Calculated properties

amorphous InGaZnO4 of low density (4.75 g/cm³), Zn atom (bonded to 4 O; 2.38 Å from the defect) at interstitial H (charge -1; as a hydroxyl; nearest metals Zn at 2.4 Å, In at 2.6 Å, In at 2.6 Å, In at 2.9 Å and Zn at 3.2 Å) by HSE06 on r2SCAN geometries (remark: such values missed their lab check; a learned potential made the glass; it may ionize in a larger cell; metals trap two of the electrons, and in HSE06 such forms are almost never as stable as charge +1) => nuclear quadrupole coupling constant C_Q of ⁶⁷Zn 19.0 MHz